| Crystal | Case | Functional | Remark | Nuclear quadrupole coupling constant C_Q of ⁶⁷Zn [MHz] |
|---|---|---|---|---|
| amorphous ternary oxide containing gallium and zinc in a mole ratio of 2 to 1 | Zn atom (bonded to 4 O at 1.90 to 2.04 Å), pristine structure from quench run 7 | HSE06 on r2SCAN geometries | such values missed their lab check; a learned potential made the glass | 25.1 |
| amorphous phase of In-Ga-Zn-O with 1:3:6 cation stoichiometry | Zn atom (bonded to 4 O; 3.63 Å from the defect) at an O vacancy holding one H (charge +1; as H on metal; the missing O was bonded to 4 Zn; nearest metals Zn at 2.0 Å, Zn at 2.0 Å, Zn at 2.9 Å, Zn at 2.9 Å and Zn at 3.3 Å) | HSE06 on r2SCAN geometries | such values missed their lab check; a learned potential made the glass | -25.4 |